Computed values

At the r²SCAN level, a Ga atom (bonded to 4 O; 3.92 Å from the defect) at an O vacancy (charge 0; the missing O was bonded to 1 Ga and 2 Zn; nearest metals Ga at 1.5 Å, Zn at 1.7 Å, Zn at 2.8 Å, In at 3.1 Å and Ga at 3.6 Å) in a-InGaZnO4 (low density, 4.75 g/cc) (remark: such values missed their lab check; a learned potential made the glass) shows a quadrupole interaction constant C_Q of the ⁷¹Ga nucleus of 32.3 MHz and a quadrupole asymmetry parameter η of 0.37.